Formula	Case	Method	Average Cr–C bond length [angstrom]	Shortest intermolecular C···H distance [angstrom]	Shortest intermolecular d(C···C) [angstrom]	Shortest intermolecular d(H···H) [angstrom]
solid Cr(C8H11)2 (C8H11 has SMILES CC1(C)C=C[CH-]C=C1)	crystalline molecular solid of P212121 symmetry, 4 formula units per primitive unit cell	rev-vdW-DF2	2.159	2.66	3.26	2.17